crystal	symmetry	functional	remark	result
CoNi7Al8	Pmmm	DFT-PBEsol	doubtful: it includes the strain energy of another functional's geometry	heat of formation -0.64 eV/atom
cubic Cu1 In1	Pm-3m, No. 221	DFT-r2SCAN	-	mean atomic volume 17.0 Å³/atom